Simulation summary

Formula & Case & Functional & Remark & net areal density of Rh atoms added per cycle at 100 °C [atoms/nm²] & net areal density of Rh atoms added per cycle at 300 °C [atoms/nm²] & net areal density of Rh atoms added per cycle at 400 °C [atoms/nm²] \\
\hline
thermal ALD of Rh on Rh(100) from Rh(MeCp)(chd), then O$_3$, then H$_2$ & doses: 10 Pa for 2 s then 100 Pa for 10 s then 100 Pa for 10 s, with 5 s purges, chd: 1,3-cyclohexadiene & a mean-field microkinetic model on optB88-vdW//rev-vdW-DF2 (worse than guessing on published processes) & this model missed its lab check; the model has no sink for the precursor's carbon, so any that stays limits growth; saturation is unsure, as dense layers rebuild the surface; self-limited growth & 0.19 & 2.8 & 2.5 \\